Calculations on a metal with a share of the trapped electrons at an O vacancy holding one H (charge -1; with two electrons trapped on metals) in amorphous gallium-zinc oxide (1:1 Ga:Zn) with DFT-r2SCAN (remark: such values missed their lab check; a learned potential made the glass; some sites include a lasting rearrangement of the glass) yield a site-averaged magnitude of the ⁷¹Ga NMR quadrupolar coupling C_Q (29 such Ga sites) of 25.3 MHz, a smallest absolute ⁷¹Ga NQCC (C_Q) across 29 sites where that atom is Ga of 12.7 MHz, a largest magnitude of the ⁷¹Ga quadrupole coupling constant C_Q over 29 sites where the metal is Ga of 50.5 MHz, a standard deviation (1σ) of the magnitude of the ⁷¹Ga quadrupolar coupling constant C_Q over 29 sites where that atom is Ga of 7.9 MHz, a mean magnitude of the ⁷¹Ga quadrupole coupling constant C_Q over the 6 sites bonded to 2 O and 1 H of 26.1 MHz and a mean magnitude of the ⁷¹Ga quadrupole coupling constant C_Q over the 21 sites bonded to 3 O of 25.2 MHz.